With r2SCAN with semicore states, we obtain for an O atom (bonded to 2 Ga and 1 Zn at 1.83 to 1.99 Å) in a-In–Ga–Zn–O with cation ratio In:Ga:Zn = 1:4:1 (sample 8, generated by quenching, no defect introduced) (remark: such values missed their lab check; a learned potential made the glass) a quadrupole coupling C_Q of ¹⁷O of 4.73 MHz.
Calculations on an O atom (bonded to 2 In and 2 Zn; 3.39 Å from the defect) at an O vacancy with one H 3.1 Å away (charge -1; as H on metal; the missing O was bonded to 1 Ga and 2 Zn; the metals nearest to the vacant site are Zn at 1.6 Å, Ga at 1.6 Å, Zn at 2.2 Å, Zn at 2.6 Å and In at 3.3 Å) in amorphous In-Ga-Zn oxide (In:Ga:Zn = 2:1:1) with LAK on r2SCAN geometries (remark: such values missed their lab check; a learned potential made the glass; the structure isn't a minimum in HSE06; it may ionize in a larger cell; metals trap two of the electrons, and in HSE06 such forms are almost never as stable as charge +1) yield a quadrupole coupling C_Q of ¹⁷O of 2.04 MHz.
With r2SCAN with semicore states, we obtain for an O atom (bonded to 3 Ga at 1.78 to 1.94 Å) in amorphous In-Ga oxide (In:Ga = 1:2) (defect-free, quenched sample 3) (remark: such values missed their lab check; a learned potential made the glass) a quadrupole coupling C_Q of ¹⁷O of 5.07 MHz.
With r2SCAN with semicore states, we obtain for an O atom (bonded to 2 Ga and 2 Zn at 1.90 to 2.18 Å) in amorphous In-Ga-Zn oxide (In:Ga:Zn = 2:3:1) (defect-free, quenched sample 4) (remark: such values missed their lab check; a learned potential made the glass) a quadrupole coupling C_Q of ¹⁷O of 3.45 MHz.
Calculations on an O atom (bonded to 1 In and 2 Ga at 1.85 to 2.23 Å) in a-In–Ga–Zn–O with cation ratio In:Ga:Zn = 1:2:1 (sample 6, generated by quenching, no defect introduced) with r2SCAN with semicore states (remark: such values missed their lab check; a learned potential made the glass) yield a quadrupole coupling C_Q of ¹⁷O of -3.82 MHz.
Calculations on an O atom (bonded to 3 Ga; 2.61 Å from the defect) at an O vacancy holding one H (charge -1; as H on metal; the missing O was bonded to 1 Ga and 2 Zn; nearest metals Zn at 1.5 Å, Ga at 1.6 Å, Zn at 1.9 Å, Ga at 3.2 Å and Zn at 3.2 Å) in amorphous Ga-Zn oxide (Ga:Zn = 1:2) with r2SCAN meta-GGA (remark: such values missed their lab check; a learned potential made the glass; metals trap two of the electrons, and in HSE06 such forms are almost never as stable as charge +1) yield a quadrupole coupling C_Q of ¹⁷O of 5.04 MHz and a field-gradient asymmetry η of 0.42.
Calculations on an O atom (bonded to 1 In and 2 Zn at 1.88 to 2.10 Å) in indium zinc oxide (amorphous, 1 In per 2 Zn) (sample 4, generated by quenching, no defect introduced) with r2SCAN with semicore states (remark: such values missed their lab check; a learned potential made the glass) yield a quadrupole coupling C_Q of ¹⁷O of 2.93 MHz.
With HSE06 on r2SCAN geometries, we obtain for an O atom (bonded to 2 In, 1 Ga and 1 Zn; 3.57 Å from the defect) at interstitial H (charge +1; as a hydroxyl; nearest metals Ga at 2.4 Å, Zn at 2.7 Å, In at 2.7 Å, Ga at 2.8 Å and In at 3.2 Å) in a-In–Ga–Zn–O with cation ratio In:Ga:Zn = 3:2:1 (remark: such values missed their lab check; a learned potential made the glass) a quadrupole coupling C_Q of ¹⁷O of -2.84 MHz.